Simulation summary

Q: What does HSE06 on r2SCAN geometries give for an O atom (bonded to 1 In, 2 Ga and 1 Zn at 1.88 to 2.18 Å) in non-crystalline In–Ga–Zn oxide with [In]:[Ga]:[Zn] = 1:4:1 (quenched structure 8, no defects) (remark: such values missed their lab check; a learned potential made the glass)?
A: The quadrupole coupling C_Q of ¹⁷O is 1.78 MHz.

Q: What does r²SCAN give for an O atom (bonded to 3 In, 1 Ga and 1 Zn at 2.09 to 2.29 Å) in amorphous In-Ga-Zn oxide (In:Ga:Zn = 3:1:1) (defect-free, quenched sample 7) (remark: such values missed their lab check; a learned potential made the glass)?
A: The quadrupole coupling C_Q of ¹⁷O is 1.42 MHz and the field-gradient asymmetry η is 0.78.